formula, space group, functional, result
Mg2Pd5Al, Pbam, DFT-r2SCAN, mean Bader effective charge QB of Mg 1.61 e; mean Bader effective charge QB of Pd -1.01 e; mean Bader effective charge QB of Al 1.82 e
HfZrCO, R3m, DFT-r2SCAN, mean Bader effective charge QB of Hf 1.99 e; mean Bader effective charge QB of Zr 1.82 e; mean Bader effective charge QB of C -2.28 e; mean Bader effective charge QB of O -1.53 e
TaV4W3, Pmmm, DFT-r2SCAN, mean Bader effective charge QB of Ta 0.02 e; mean Bader effective charge QB of V 0.63 e; mean Bader effective charge QB of W -0.85 e
Tl3La2ScSe6, C2/m, r2SCAN+rVV10, mean Bader effective charge QB of Tl 0.56 e; mean Bader effective charge QB of La 1.83 e; mean Bader effective charge QB of Sc 1.81 e; mean Bader effective charge QB of Se -1.19 e
SrThI6, C2/c, r2SCAN+rVV10, mean Bader effective charge QB of Sr 1.54 e; mean Bader effective charge QB of Th 2.25 e; mean Bader effective charge QB of I -0.63 e
K2Co3S4, Fmmm, DFT-r2SCAN, mean Bader effective charge QB of K 0.82 e; mean Bader effective charge QB of Co 0.54 e; mean Bader effective charge QB of S -0.82 e
K2Pb2Ge2O7, P-3, DFT-r2SCAN, mean Bader effective charge QB of K 0.87 e; mean Bader effective charge QB of Pb 1.25 e; mean Bader effective charge QB of Ge 2.46 e; mean Bader effective charge QB of O -1.31 e
BaZn6Ge2, P4/mmm, DFT-r2SCAN, mean Bader effective charge QB of Ba 1.24 e; mean Bader effective charge QB of Zn 0.04 e; mean Bader effective charge QB of Ge -0.75 e
Pu(HF2)F3, C2/c, r2SCAN+rVV10, mean Bader effective charge QB of Pu 2.75 e; mean Bader effective charge QB of H 0.76 e; mean Bader effective charge QB of F -0.70 e
MnRh2Pt, I-4m2, DFT-r2SCAN, mean Bader effective charge QB of Mn 0.97 e; mean Bader effective charge QB of Rh -0.17 e; mean Bader effective charge QB of Pt -0.64 e
ScRh3In2, P-3m1, DFT-r2SCAN, mean Bader effective charge QB of Sc 1.61 e; mean Bader effective charge QB of Rh -0.90 e; mean Bader effective charge QB of In 0.54 e
K3ScGe2O7, P63/mmc, DFT-r2SCAN, mean Bader effective charge QB of K 0.85 e; mean Bader effective charge QB of Sc 2.17 e; mean Bader effective charge QB of Ge 2.45 e; mean Bader effective charge QB of O -1.38 e
HoRuSi, Pnma, DFT-r2SCAN, mean Bader effective charge QB of Ho 1.52 e; mean Bader effective charge QB of Ru -1.24 e; mean Bader effective charge QB of Si -0.28 e
SrMg2Bi2, P-3m1, r2SCAN+rVV10, mean Bader effective charge QB of Sr 1.42 e; mean Bader effective charge QB of Mg 1.52 e; mean Bader effective charge QB of Bi -2.23 e
LaCuH4, P21/m, DFT-r2SCAN, mean Bader effective charge QB of La 1.78 e; mean Bader effective charge QB of Cu 0.25 e; mean Bader effective charge QB of H -0.51 e
K2Bi2O5, P1, DFT-r2SCAN, mean Bader effective charge QB of K 0.86 e; mean Bader effective charge QB of Bi 2.12 e; mean Bader effective charge QB of O -1.19 e
IrPd5Al6, Immm, DFT-r2SCAN, mean Bader effective charge QB of Ir -3.08 e; mean Bader effective charge QB of Pd -1.70 e; mean Bader effective charge QB of Al 1.93 e
Tl2Cu2Zr3S8, C2/m, DFT-r2SCAN, mean Bader effective charge QB of Tl 0.70 e; mean Bader effective charge QB of Cu 0.44 e; mean Bader effective charge QB of Zr 2.17 e; mean Bader effective charge QB of S -1.10 e
C11H11Br2NO5, P-1, r2SCAN+rVV10, mean Bader effective charge QB of C 0.42 e; mean Bader effective charge QB of H 0.12 e; mean Bader effective charge QB of O -1.07 e; mean Bader effective charge QB of N -0.60 e; mean Bader effective charge QB of Br -0.03 e
CuGaAl, F-43m, DFT-r2SCAN, mean Bader effective charge QB of Cu -1.61 e; mean Bader effective charge QB of Ga -0.04 e; mean Bader effective charge QB of Al 1.65 e
Na2Pb3PuSe6, C2/m, r2SCAN+rVV10, mean Bader effective charge QB of Na 0.85 e; mean Bader effective charge QB of Pb 0.97 e; mean Bader effective charge QB of Pu 1.80 e; mean Bader effective charge QB of Se -1.07 e
YPdSi3, P2/m, DFT-r2SCAN, mean Bader effective charge QB of Y 1.71 e; mean Bader effective charge QB of Pd -1.35 e; mean Bader effective charge QB of Si -0.12 e
YAsO4 (yttrium arsenate), P21/c, DFT-r2SCAN, mean Bader effective charge QB of Y 2.35 e; mean Bader effective charge QB of As 2.83 e; mean Bader effective charge QB of O -1.29 e
Ca2Pt9Ga6, P6/mmm, DFT-r2SCAN, mean Bader effective charge QB of Ca 1.50 e; mean Bader effective charge QB of Pt -0.78 e; mean Bader effective charge QB of Ga 0.68 e